We ran HSE on S on P's site next to a vacancy of Ga in zinc-blende GaP (space group F-43m) (charge 0, spin 1, about C3v symmetry, nucleus: P with 4 Ga at 2.36 to 2.38 Å, 3.93 Å from the atom with the most spin, mean of 6 alike) (remark: the isotropic part lacks core polarization) and found that its eigenvalue of A(³¹P) closest to zero is 5.97 MHz, its intermediate-magnitude principal value of the ³¹P hyperfine tensor is 6.30 MHz and its ³¹P principal hyperfine coupling constant (largest in magnitude) is 30.3 MHz.
We ran HSE on Se on P's site next to a vacancy of P in zinc-blende InP (space group F-43m) (charge +1, spin 1/2, about C1 symmetry, nucleus: P with 4 In at 2.54 to 2.57 Å, 6.46 Å from the atom with the most spin) (remark: this charge is never the stable one; the isotropic part lacks core polarization) and found that its eigenvalue of A(³¹P) closest to zero is 119 MHz, its intermediate-magnitude principal value of the ³¹P hyperfine tensor is 121 MHz and its ³¹P principal hyperfine coupling constant (largest in magnitude) is 175 MHz.
We ran HSE on a La-for-Hf substitution paired with a P-for-Si substitution (La_Hf–P_Si) in hafnon (HfSiO4) (charge -1, spin 1/2, about C1 symmetry, nucleus: P with 4 O at 1.58 to 1.68 Å, part of the defect and with the most spin) (remark: this charge is never the stable one; the isotropic part lacks core polarization) and found that its eigenvalue of A(³¹P) closest to zero is 2634 MHz, its intermediate-magnitude principal value of the ³¹P hyperfine tensor is 2669 MHz and its ³¹P principal hyperfine coupling constant (largest in magnitude) is 3061 MHz.